Simulation summary

crystal & symmetry & theory & result & experiment \\
\hline
Sc2CI2 & R-3m & r2SCAN+rVV10 & layer exfoliation energy 17.6 meV/Å^2 & - \\
ordered Rb₀.₅K₀.₅I & Fm3̄m & r²SCAN & magnetic moment 0.0 Bohr magnetons per atom & - \\
BeH₂O₂ & Cmc2₁ & HSE06 & calculated minimum direct energy gap 6.22 eV & - \\
cubic perovskite CrO₃Sr & Pm3̄m & r2SCAN+U & maximum atomic magnetic moment μ_max 1.72 μ_B; saturation magnetisation μ_0M_s 0.00 T; absolute DOS spin polarization at EF 0.0 %; magnetic energy difference ΔE = E_other − EFM (lowest-energy other order) -44 meV per magnetic atom & CrO3Sr (tetragonal perovskite, P4/mmm): ordered moment = 0.8 μB (for Cr, minority tetragonal phase) \\